Ca + Sn system (two neutral atoms in free space), zero of energy at infinitely separated atoms, lowest electronic state obtained / scalar-relativistic PBE0 (remark: not checked against measurements) / two-body interaction energy at 1.2 Å separation: 76.00 eV / two-body interaction energy at 1.3 Å separation: 52.09 eV / two-body interaction energy at 1.4 Å separation: 35.69 eV / two-body interaction energy at 1.5 Å separation: 24.52 eV / two-body interaction energy at 1.6 Å separation: 16.93 eV / two-body interaction energy at 1.8 Å separation: 8.198 eV
B + Co system (two neutral atoms in free space), zero of energy at infinitely separated atoms, lowest electronic state obtained / scalar-relativistic ωB97M-V (remark: not checked against measurements) / two-body interaction energy at 0.8 Å separation: 46.60 eV / two-body interaction energy at 0.9 Å separation: 25.23 eV / two-body interaction energy at 1 Å separation: 13.40 eV / two-body interaction energy at 1.1 Å separation: 6.629 eV / two-body interaction energy at 1.2 Å separation: 2.687 eV / two-body interaction energy at 1.3 Å separation: 0.444 eV